DFT-r2SCAN predicts that Hf<sub>2</sub>NbVN<sub>4</sub> (Cm) has a density of states within about 0.2 eV of the Fermi level of 0.224 states/eV per atom.

DFT-HSE06 gives the (110) surface of GaAlSb2 (I-42d) (8.7 Å film) an ionization potential of 5.09 eV.

r2SCAN+D3(BJ)+SOC gives Hf3SnSe6Te2 (Cm) a density of states within about 0.4 eV of the Fermi level of 0.164 states/eV per atom.

DFT-r2SCAN predicts that ordered Cd<sub>2</sub>Si<sub>0.5</sub>Ge<sub>0.5</sub>Se<sub>4</sub> (Amm2) has a volume of 28.5 Å³ per atom.

r2SCAN0 predicts that S<sub>Cl</sub> in Sr<sub>2</sub>CN<sub>2</sub>ClBr (Cm) (site fraction 1/6) has a theoretical widest gap near the Fermi level of 3.084 eV, a theoretical gap between filled and empty levels of 2.990 eV, a net spin moment of the cell of 1 μB and a largest spin moment on one atom of 0.513 μB.

WC predicts that half-Heusler TmPtSb has a net moment of 0.52 μB per atom.

DFT-r2SCAN gives the (110) facet of MgIrRhAl (F-43m) (6.4 Å thick layer) a theoretical band gap of 0.00 eV.

DFT-r2SCAN predicts that TaVCuPtPd<sub>12</sub> (Immm) has a mean distance from Ta to its 12 nearest neighbours of 2.740 Å.

DFT-PBEsol gives the (11-20) facet of ordered NaNbSe<sub>1.5</sub>S<sub>0.5</sub> (P3m1) (7.0 Å thick layer) a surface energy of 1.20 J/m².

DFT-HSE06 gives CaRuCoSi<sub>2</sub> (I-4m2) a theoretical band gap of 0.00 eV.

DFT-r2SCAN predicts that In5As2Sb3 (R-3m) has a density of states within about 0.2 eV of the Fermi level of 0.527 states/eV per atom.

DFT-r2SCAN gives Pd2SnSe3 (P-3) a lattice constant a of 7.588 Å and a lattice constant c of 5.111 Å.

DFT-PBEsol gives the (11-20) surface of VWAl (P3m1) (10.8 Å film) a work function of 4.65 eV.

DFT-PBEsol predicts that the (110) facet of NbNiSn (F-43m) (12.6 Å thick layer) has a density of states within about 0.2 eV of the Fermi level of 0.664 states/eV per atom.

DFT-HSE06 predicts that neutral V<sub>Zn</sub> (site 3 of 4) in ordered Cd<sub>0.2</sub>Zn<sub>0.8</sub>Se<sub>0.4</sub>Te<sub>0.6</sub> (Cm) (30-atom supercell) has a theoretical widest gap near the Fermi level of 1.700 eV and a theoretical gap between filled and empty levels of 0.000 eV.

DFT-PBEsol predicts that neutral V<sub>Ge</sub> (site 2 of 3) in ordered Sn<sub>0.125</sub>Ge<sub>0.875</sub> (R3) (32-atom supercell) has a density of states within about 0.4 eV of the Fermi level of 0.290 states/eV per atom.

MACE-MPA-0 (machine-learned potential) predicts that a neutral W vacancy in HfW2Fe9 (R-3m) (36-atom cell, from the pure elements) has a defect formation energy of 3.07 eV.

r2SCAN+rVV10 predicts that neutral Co<sub>i</sub> in BaOsCoO<sub>6</sub> (P312) (27-atom supercell) has a net spin moment of the cell of 0.000 μB and a largest spin moment on one atom of 0.029 μB.

DFT-PBEsol gives neutral V<sub>Ga</sub> in Hf<sub>5</sub>Ga<sub>2</sub>N<sub>3</sub> (R-3m) (relative to the pure elements, supercell of 40 atoms) a defect formation energy of 3.13 eV.

MS0 gives P<sub>N</sub> (site 1 of 6) in Al<sub>3</sub>B<sub>4</sub>N<sub>6</sub>As (R3m) (16.7% P doping) a density of states within about 0.4 eV of the Fermi level of 0.029 states/eV per atom.

LC-ωPBE predicts that SnPb<sub>2</sub>Cd<sub>2</sub>S<sub>5</sub> (Cm) (remark: doubtful: it includes the strain energy of another functional's geometry) has an energy of mixing from Pb3Cd2S5 and Sn3Cd2S5 in the C2/m structure of -6.542 meV/atom.

r2SCAN+D3(BJ) predicts that MgCu<sub>2</sub>GeSe<sub>4</sub> (I-42m) has an energy of formation of -0.56 eV per atom.

DFT-HSE06 predicts that the (110) facet of Mg<sub>2</sub>AuSn (P4/mmm) (9.2 Å thick layer) (remark: doubtful: it includes the strain energy of another functional's geometry) has a surface energy of 0.65 J/m².

DFT-HSE06 gives Cd<sub>Ag</sub> in AgHg<sub>2</sub>AlS<sub>4</sub> (I-42m) (site fraction 1/5) a theoretical widest gap near the Fermi level of 1.451 eV and a theoretical gap between filled and empty levels of 0.000 eV.

PET-OMat-S (machine-learned potential) gives the (010) facet of Nb<sub>5</sub>TiC<sub>6</sub> (C2/m) (14.1 Å thick layer) a surface energy of 2.91 J/m².

DFT-PBEsol predicts that Pt substituting for Rh in NbRh3 (Pm-3m) (16.7% Pt) (remark: doubtful: the average over energy may be far from the value at the Fermi level itself, and can even change the other way) has a density of states within about 0.4 eV of the Fermi level of 0.589 states/eV per atom.

DFT-PBEsol predicts that a (100)-cut slab of YHfSb (≈8-Å-thick layer, indices in the ordered crystal's lattice basis) has a theoretical band gap of 0.00 eV.

OFR2 predicts that a neutral Ni vacancy in NbNi2Sn (Fm-3m) (32-atom cell, from the pure elements) (remark: doubtful: it includes the strain energy of another functional's geometry) has a defect formation energy of 0.50 eV.

HISS gives the (001) facet of AuCu<sub>2</sub> (I4<sub>1</sub>/amd) (17.2 Å thick layer) (remark: doubtful: it includes the strain energy of another functional's geometry) a surface energy of 1.17 J/m².

PET-OMat-S (machine-learned potential) predicts that V<sub>4</sub>Co<sub>5</sub> (I4/mmm) has an elastic constant C44 of 138.0 GPa, a Poisson's ratio (Hill average) of 0.328, a longitudinal speed of sound in a polycrystal of 6.405 km/s, a transverse speed of sound in a polycrystal of 3.240 km/s and an elastic Debye temperature of 478.5 K.

MACE-MPA-0 (machine-learned potential) gives W4Sn2Te7SSe4 (P1) (remark: doubtful: it includes the strain energy of another functional's geometry) an energy of mixing from W2SnS4Se2 and W2SnTe4Se2 in the Cm structure of 20.01 meV/atom.

r2SCAN+SOC gives Al<sub>Ga</sub> in Ir<sub>2</sub>Ni<sub>5</sub>Ga (Fmmm) (site fraction 1/4) a density of states within about 0.4 eV of the Fermi level of 1.236 states/eV per atom.